DFT results

TaReS3Te in P3m1 by r²SCAN+D3(BJ) (remark: doubtful) => wavenumber of the lowest-lying optical phonon at the Brillouin zone centre (negative if imaginary) 22.64 1/cm
Sn3Ge2 in Imm2, P = 0.5 GPa by r²SCAN => electronic DOS in a window of about ±0.2 eV centered on the Fermi energy 0.062 states/eV per atom
Sr3CaS4 in P4/mmm by MVS => directional harmonic mean hole mass ⟨1/mh*⟩⁻¹ 0.581 m0
NbRuMo4 in Cmmm by SevenNet-l3i5 (machine-learned potential) => E_form -0.01 eV per atom
Hf3BN2 in Immm by PBEsol (remark: without LO-TO splitting) => maximum zone-center phonon frequency (no LO-TO splitting) 668 1/cm
MgZrCu4 in F-43m by LDA => electronic DOS in a window of about ±0.2 eV centered on the Fermi energy 0.451 states/eV per atom
SrCa3O8 in P2 by mTASK => conduction-band effective mass 1.67 m0
Mn2FeIn in P4/mmm by r²SCAN (remark: doubtful: it relaxed to a cell whose proportions differ from the given one's by over 8%) => aggregate compressional wave velocity VP 4.499 km s⁻¹, polycrystalline transverse sound velocity 2.675 km s⁻¹, Debye temperature ΘD from the average sound velocity 351.6 K
Ca2IrPt3 in R-3m by PET-OMat-S (machine-learned potential) => E_form -0.82 eV per atom
BaTiP2 in R-3m, on the lattice of BaZrP2 by OFR2 => electronic DOS in a window of about ±0.2 eV centered on the Fermi energy 0.238 states/eV per atom, average vF 4.352 10⁵ m/s
NbNi2 in P6/mmm by PBEsol => bulk modulus K 219 GPa
ZrSc5Ru2Pt4 in I4/mmm by PBEsol => average volume per atom 17.0 Å3/atom
Li3InAl2Te6 in I-4 by r²SCAN => ρ 4.232 g cm⁻³, mean nearest-neighbour (NN) spacing 2.679 Å, cell length a 6.425 Å, unit-cell parameter c 36.32 Å, mean distance between the tellurium site and the 4 closest atoms 2.731 Å
Sc2CAs in P63/mmc by HSE06 => average volume per atom 16.2 Å3/atom
HfZrTi2As2 in I4mm, P = 2.5 GPa by HSE06 => calculated band-gap energy 0.00 eV
wurtz-kesterite copper zinc silicon sulfide, +2% [100] uniaxial strain by PBEsol => energy difference ΔE with respect to the unstrained lattice 3.242 meV atom⁻¹, stress along the uniaxial loading direction (positive for tension) 2.952 GPa